1. zinc(II) oxide, Li_Zn-Al_Zn complex, charge 0, Cs symmetry, local vibrational mode: the 5th highest of 10, in a phonon gap: DFT-r2SCAN proportion of the vibrational mode's kinetic energy localised on the lithium of the defect 0.56, KE(O)/KE(mode) for O at 1.96 Å from defect Li (higher ratio of 2 such atoms) 0.11, kinetic energy distribution (KED) fraction for the more weakly contributing of 2 O atoms located 1.96 Å from the defect Li 0.05, modal KE fraction (O neighbour, 1.80 Å from defect Al) 0.03, polar angle θ of the displacement relative to c (defect Li) 9 deg
2. 3C-silicon carbide, B_Si-B_C complex, 3C polytype, charge +1, C3v symmetry, local vibrational mode: the highest of 2, degenerate, in a phonon gap: DFT-r2SCAN (remark: may depend on the cell's size and k-points) E_kin(atom)/E_kin(mode) for the defect B nearest to Si 0.20, mode kinetic energy fraction on the larger contributor of 2 nearby C atoms 0.09, fraction of the mode's kinetic energy on a nearby C atom (smaller contribution of 2 such atoms) 0.08, fractional contribution to the mode kinetic energy from a Si neighbour 1.95 Å away from the B of the defect 0.07, fractional contribution to the mode kinetic energy from a Si neighbour 1.96 Å away from the B of the defect 0.07, kinetic energy fraction of the mode localized on the larger contributor of the 2 C neighbors at 1.65 Å from the defect B 0.04
3. indium(III) phosphide, P_In-Be_In complex, charge +1, Cs symmetry, local vibrational mode: the 4th highest of 14 found about its light atoms: DFT-r2SCAN (remark: further local modes may be missing; the cell may be too small) proportion of the vibrational mode's kinetic energy localised on the phosphorus of the defect 0.60, proportion of the vibrational mode's kinetic energy localised on the phosphorus neighbour with the greater share among the 2 at 2.27 Å from the defect's phosphorus 0.16, mode KE fraction on a P neighbor at 2.27 Å from the defect P (lower value of 2 such neighbors) 0.09, E_kin(atom)/E_kin(mode) for one P at 2.28 Å from the defect P 0.04, E_kin(atom)/E_kin(mode) for one P at 2.29 Å from the defect P 0.03, angle between ⟨110⟩ and the displacement of the defect P atom 14 deg
4. gallium(III) nitride, B_Ga-As_N complex, charge 0, Cs symmetry, local vibrational mode: the highest of 5: DFT-r2SCAN proportion of the vibrational mode's kinetic energy localised on the boron of the defect 0.67, KE(N)/KE(mode) for N at 1.63 Å from defect B (higher ratio of 2 such atoms) 0.09, kinetic energy distribution (KED) fraction for the more weakly contributing of 2 N atoms located 1.63 Å from the defect B 0.09, modal KE fraction (N neighbour, 1.65 Å from defect B) 0.07, polar angle θ of the displacement relative to c (defect B) 72 deg
5. germanium, Sn_Ge-N_Ge complex, at the measured lattice, charge 0, C3v symmetry, local vibrational mode: the 2nd highest of 2, 2-fold degenerate: DFT-r2SCAN proportion of the vibrational mode's kinetic energy localised on the nitrogen of the defect 0.88, fraction of the mode's kinetic energy on a Ge atom 2.11 Å from the defect's N atom (largest fraction among 3 such atoms) 0.03, 2nd highest kinetic energy distribution (KED) fraction among the 3 germanium atoms 2.11 Å from the defect's nitrogen 0.03, 3rd highest kinetic energy distribution (KED) fraction among the 3 germanium atoms 2.11 Å from the defect's nitrogen 0.03